DFT results

## Al₂O₃/Si(001) stack, O vacancy (charge +2; 2.8 Å into the amorphous Al2O3 from the interface; nearest its centre are Al at 2.1 Å, O at 2.1 Å and O at 2.3 Å) in a stack
PBEsol on HSE06 geometries results
remark: atoms' shifts narrowly missed their lab check; one small model of the interface; includes a wider rearrangement of the stack
change in initial-state Al 2p binding energy caused by the defect at one atom 2.1 Å from its centre: 1.26 eV
change in initial-state O 1s binding energy caused by the defect at one atom 2.1 Å from its centre: 0.68 eV
change in initial-state O 1s binding energy caused by the defect at one atom 2.3 Å from its centre: 1.24 eV
change in initial-state O 1s binding energy caused by the defect at one atom 2.4 Å from its centre: 1.50 eV
change in initial-state Al 2p binding energy caused by the defect at one atom 2.4 Å from its centre: 0.70 eV
change in initial-state Al 2p binding energy caused by the defect at one atom 2.9 Å from its centre: 0.28 eV

## amorphous Al2O3 on amorphous InGa3Zn2O8, O vacancy (charge 0; 1.9 Å into the amorphous Al2O3 from the interface; nearest its centre are Ga at 1.8 Å, Al at 2.0 Å and Al at 2.3 Å) in a stack
PBEsol on HSE06 geometries results
remark: atoms' shifts narrowly missed their lab check; one small model of the interface
change in initial-state Al 2p binding energy caused by the defect at one atom 3.1 Å from its centre: 0.31 eV
initial-state O 1s BE shift due to the defect for the atom with the lower of 2 distinct values 3.4 Å from its center: 0.09 eV
initial-state ΔBE(O 1s) due to the defect (single atom, higher ΔBE of 2 site types 3.4 Å from defect center): 0.44 eV

## Al₂O₃-on-Al₀.₂₅Ga₀.₇₅N heterostructure with (0001) substrate orientation, O vacancy (charge 0; 3.0 Å into the amorphous Al2O3 from the interface at the Ga face (0001) of Al0.25Ga0.75N; nearest its centre are Al at 1.9 Å, Al at 2.0 Å and Al at 2.0 Å) in a stack
PBEsol on HSE06 geometries results
remark: atoms' shifts narrowly missed their lab check; one small model of the interface; the glass has partly ordered
change in initial-state Al 2p binding energy caused by the defect at one atom 2.6 Å from its centre: 0.07 eV
initial-state O 1s BE shift due to the defect for the atom with the lower of 2 distinct values 2.7 Å from its center: -0.07 eV
initial-state ΔBE(O 1s) due to the defect (single atom, higher ΔBE of 2 site types 2.7 Å from defect center): 0.11 eV
change in initial-state O 1s binding energy caused by the defect at one atom 2.8 Å from its centre: 0.03 eV
initial-state O 1s BE shift due to the defect for the atom with the lower of 2 distinct values 2.9 Å from its center: -0.10 eV
mean initial-state O 1s core-level shift (CLS) in binding energy due to the defect for 2 atoms at 2.9 Å from its centre (higher in value of 2 inequivalent sets there): 0.08 eV